DFT results

crystal	space group	case	theory	result
Au2WS4	P-42m	two-dimensional structure, 2L	PBE+D3(BJ)	average distance from each atom to its closest neighbor 2.327 Å; thickness d from the bottommost to the topmost atom 8.013 Å; mean interlayer d-spacing 5.171 Å
RuNiSi2(110)	P4/mmm	film thickness 6.2 Å	DFT (PBEsol)	average distance from each atom to its closest neighbor 2.421 Å; film thickness (nucleus to nucleus) 4.239 Å; shortest interatomic distance 2.369 Å
In8Te2Se5S	Pm	two-dimensional structure, 2L	PBE+D3(BJ)	average distance from each atom to its closest neighbor 2.665 Å; thickness d from the bottommost to the topmost atom 14.23 Å; mean interlayer d-spacing 8.435 Å
t-Te(0001)	-	film thickness 6.0 Å	DFT (PBE)	average distance from each atom to its closest neighbor 3.090 Å; film thickness (nucleus to nucleus) 3.353 Å; shortest interatomic distance 3.090 Å
alpha-cristobalite-like CO2(100)	P4_12_12	film thickness 6.1 Å	DFT (PBE)	average distance from each atom to its closest neighbor 1.291 Å; film thickness (nucleus to nucleus) 7.056 Å; shortest interatomic distance 1.186 Å
Rh2O3(0001)	R-3c	film thickness 4.7 Å	DFT (PBE)	average distance from each atom to its closest neighbor 1.951 Å; film thickness (nucleus to nucleus) 2.482 Å; shortest interatomic distance 1.929 Å
TaB	-	film, in (110) orientation,, ~11 Å thick, outermost Ta replaced by Zr	DFT (PBE)	average distance from each atom to its closest neighbor 2.290 Å; thickness d from the bottommost to the topmost atom 9.828 Å; dNN between a substituted site and the rest of the film 2.296 Å
MgSb2(001)	P2_1/m	film thickness 8.4 Å	DFT (PBEsol)	average distance from each atom to its closest neighbor 2.874 Å; film thickness (nucleus to nucleus) 6.639 Å; shortest interatomic distance 2.849 Å
ordered Rb3P0.5As0.5(11-20)	P-6m2	film thickness 15.3 Å	DFT (PBE)	average distance from each atom to its closest neighbor 3.460 Å; film thickness (nucleus to nucleus) 13.66 Å; shortest interatomic distance 3.330 Å
fcc Co(110)	-	film thickness 6.1 Å	DFT (PBEsol)	average distance from each atom to its closest neighbor 2.353 Å; film thickness (nucleus to nucleus) 4.676 Å; shortest interatomic distance 2.338 Å
Cu2GaBSe4	I-4	(100) surface, 5.3 Å film	DFT-LDA	average distance from each atom to its closest neighbor 2.124 Å; film thickness (nucleus to nucleus) 5.668 Å; shortest interatomic distance 1.865 Å
Mg6SiSnGe(100)	Imm2	film thickness 6.9 Å	DFT (PBE)	average distance from each atom to its closest neighbor 2.756 Å; film thickness (nucleus to nucleus) 5.304 Å; shortest interatomic distance 2.684 Å
BaCd2SbBi(11-20)	P3m1	film thickness 9.9 Å	DFT (PBE)	average distance from each atom to its closest neighbor 3.032 Å; film thickness (nucleus to nucleus) 8.055 Å; shortest interatomic distance 2.879 Å
KMgSb(100)	P4/nmm	film thickness 4.8 Å	DFT (PBE)	average distance from each atom to its closest neighbor 3.007 Å; film thickness (nucleus to nucleus) 3.006 Å; shortest interatomic distance 2.804 Å
NbSiC2(11-20)	R3m	film thickness 8.0 Å	DFT (PBEsol)	average distance from each atom to its closest neighbor 1.902 Å; film thickness (nucleus to nucleus) 6.492 Å; shortest interatomic distance 1.812 Å
GeSi2C2Sn(010)	Cm	film thickness 3.4 Å	r2SCAN meta-GGA	average distance from each atom to its closest neighbor 1.922 Å; film thickness (nucleus to nucleus) 3.676 Å; shortest interatomic distance 1.761 Å
GaBSb2	R3m	(11-20) surface, 4.0 Å film	DFT (PBE)	average distance from each atom to its closest neighbor 2.328 Å; film thickness (nucleus to nucleus) 2.988 Å; shortest interatomic distance 2.207 Å
CuAl4(110)	Immm	film thickness 9.0 Å	DFT (PBEsol)	average distance from each atom to its closest neighbor 2.678 Å; film thickness (nucleus to nucleus) 6.798 Å; shortest interatomic distance 2.592 Å
wurtzite MgTe(10-10)	-	film thickness 11.9 Å	DFT (PBEsol)	average distance from each atom to its closest neighbor 2.740 Å; film thickness (nucleus to nucleus) 9.759 Å; shortest interatomic distance 2.669 Å
ordered CdS0.6Se0.4(11-20)	R3m	film thickness 8.4 Å	DFT (PBEsol)	average distance from each atom to its closest neighbor 2.500 Å; film thickness (nucleus to nucleus) 6.978 Å; shortest interatomic distance 2.458 Å
HfNb3N4(100)	Imm2	film thickness 4.5 Å	DFT (PBE)	average distance from each atom to its closest neighbor 2.044 Å; film thickness (nucleus to nucleus) 2.955 Å; shortest interatomic distance 1.995 Å
L10 AuAg(110)	-	film thickness 8.2 Å	DFT (PBE)	average distance from each atom to its closest neighbor 2.902 Å; film thickness (nucleus to nucleus) 6.253 Å
ordered Cd0.5Zn0.5Te(11-20)	P3m1	film thickness 8.8 Å	r2SCAN meta-GGA	average distance from each atom to its closest neighbor 2.656 Å; film thickness (nucleus to nucleus) 7.443 Å; shortest interatomic distance 2.577 Å
Ni2In3(10-10)	P-3m1	film thickness 11.5 Å	DFT (PBE)	average distance from each atom to its closest neighbor 2.617 Å; film thickness (nucleus to nucleus) 10.48 Å; shortest interatomic distance 2.509 Å
Mg2SnO4(100)	Pbam	film thickness 10.4 Å	DFT (PBE)	average distance from each atom to its closest neighbor 2.016 Å; film thickness (nucleus to nucleus) 9.895 Å; shortest interatomic distance 1.949 Å
Pd(001)	Fm-3m	film thickness 3.9 Å	DFT (PBEsol)	average distance from each atom to its closest neighbor 2.696 Å; film thickness (nucleus to nucleus) 1.873 Å; shortest interatomic distance 2.696 Å
ThNiIn(10-10)	P-62m	film thickness 6.3 Å	r2SCAN meta-GGA	average distance from each atom to its closest neighbor 2.755 Å; film thickness (nucleus to nucleus) 4.951 Å; shortest interatomic distance 2.624 Å
Pd2PtCo3O6(100)	C2/m	film thickness 14.7 Å	DFT (PBEsol)	average distance from each atom to its closest neighbor 1.900 Å; film thickness (nucleus to nucleus) 13.41 Å; shortest interatomic distance 1.839 Å
IrPtSi2	Pmc21	(010) surface, 12.0 Å film	DFT (PBEsol)	average distance from each atom to its closest neighbor 2.381 Å; film thickness (nucleus to nucleus) 10.79 Å; shortest interatomic distance 2.335 Å
CdBiO2Cl	P2_1/m	two-dimensional structure, 2L	PBE+D3(BJ)	average distance from each atom to its closest neighbor 2.243 Å; thickness d from the bottommost to the topmost atom 12.14 Å; mean interlayer d-spacing 6.043 Å
LiFeO2(001)	I4_1/amd	film thickness 8.1 Å	DFT (PBEsol)	average distance from each atom to its closest neighbor 1.980 Å; film thickness (nucleus to nucleus) 6.374 Å; shortest interatomic distance 1.959 Å
LiB2C4	Amm2	(010) surface, 3.9 Å film	DFT (PBEsol)	average distance from each atom to its closest neighbor 1.511 Å; film thickness (nucleus to nucleus) 2.370 Å; shortest interatomic distance 1.391 Å